Simulation summary

PET-OMat-S (machine-learned potential) gives the (001) surface of ScHfNi in Pnma (3.8 Å film) a surface energy γ of 1.37 J m⁻².

GGA-PBEsol predicts that the (100) surface of SnPd₂Ti in I4/mmm (6.4 Å film) has a surface energy γ of 1.64 J m⁻².